* LaMg2NbN4 (Pmn21), (230) surface, ending in half a plane of La2Mg4Nb2N6 over N: DFT-r2SCAN energy of occupied surface states above the valence band maximum 0.78 eV, empty surface state depth below E_C 1.74 eV, mean tensile surface stress (τ_11 + τ_22)/2 1.5 N/m
* (01-12) Ca3Ni7B2 surface (R-3m, no. 166), Ni-terminated, with CaNi beneath and, on the other side, Ca-terminated, with B beneath: DFT-r2SCAN mean E_surf 1.69 J/m^2, average isotropic surface stress (positive = tensile) 1.3 N/m
* (001) Zn3V4(PO4)6 surface (P-1, no. 2), O-terminated, with V, O and P beneath, from the bulk band edges: r2SCAN+U EA 4.26 eV
* (100) YbPdGa surface (Pnma, no. 62), Yb-terminated, with Ga beneath: DFT-r2SCAN work function φ 2.64 eV
* magnesium thioaluminate (R-3m, no. 166), hydrogen interstitial, in the growth that favours it most: r2SCAN+rVV10 with HSE06 band edges defect formation enthalpy with the Fermi energy at midgap 1.35 eV
* tetragonal strontium titanate, interstitial copper (Cu_i) diffusion, 2+ charge state, unpaired electrons: 1: DFT-HSE06 (remark: this method missed its lab check) 3D migration barrier 1.94 eV
* (103) SrGeOSe2 surface (P212121, no. 19), terminated by SrO (out of SrO2Se), with Se, Se, OSe (out of SrO2Se) and GeSe beneath, from the bulk band edges: DFT-r2SCAN EA 3.21 eV
* lanthanum oxyorthosilicate (C2/c, no. 15), oxygen-site vacancy, site 8f at 0.02 0.09 0.89: DD-RSH-CAM (remark: further charges may be stable) double donor level (2+/1+) above E_v 4.98 eV, double donor level (2+/1+) below E_c 2.92 eV, donor level (1+/0) above E_v 5.96 eV, donor level (1+/0) below E_c 1.94 eV, acceptor level (0/1−) above E_v 7.04 eV, acceptor level (0/1−) below E_c 0.86 eV
* Cd2OSe (I-42d), Cd on Se's site: r2SCAN with HSE06 band edges double donor level (2+/1+) above E_v 0.80 eV, double donor level (2+/1+) below E_c 0.03 eV, donor level (1+/0) above E_v 0.83 eV, donor level (1+/0) below E_c 0.01 eV
* CuBSe2 (Pna21), Se on B's site: DFT-HSE06 (remark: further charges may be stable) donor level (1+/0) above E_v 0.30 eV, donor level (1+/0) below E_c 2.31 eV, acceptor level (0/1−) above E_v 0.72 eV, acceptor level (0/1−) below E_c 1.89 eV, transition level (1−/3−) above E_v 1.87 eV, transition level (1−/3−) below E_c 0.73 eV
* (112) Ag3Sn surface (I4/mmm, no. 139), Ag3Sn-terminated, with Ag3Sn beneath: DFT-r2SCAN γ_surf 0.63 J/m^2
* L10 MnGa (P4/mmm, no. 123), isolated Al solute atom: DFT-r2SCAN (remark: it replaces Ga; with a chemical potential of -0.36 eV for the replaced atom) heat of solution ΔH_sol from the pure element -0.56 eV